perovskite-type Rh3TbB by DFT (r2SCAN) -> ΔE_f -0.9 eV/atom
Rh2CaP2 (P-3m1) by DFT (r2SCAN) -> volume-normalised absorption cross-section of a small spherical particle in water over 400–700 nm 17 μm²/μm³, volume-normalised absorption cross-section of a small spherical particle in water over 700–1350 nm 10 μm²/μm³